Computed values

| Crystal | Symmetry | System | Method | Result |
|---|---|---|---|---|
| mercurous tungstate (Hg₂WO₄) | C2/c | - | r2SCAN+rVV10 | rms displacement along one axis at 0 K (Hg) 0.038 Å; rms displacement along one axis at 0 K (W) 0.030 Å; rms displacement along one axis at 0 K (O) 0.060 Å |
| LaPtSbO₆ | P312 | free carriers (electrons) | r2SCAN+SOC | Seebeck coefficient at 600 K (doping 1e+18 per cm³) -781 μV/K; Seebeck coefficient at 600 K (doping 1e+19 per cm³) -582 μV/K; Seebeck coefficient at 600 K (doping 1e+20 per cm³) -386 μV/K; Seebeck coefficient at 600 K (doping 1e+21 per cm³) -198 μV/K |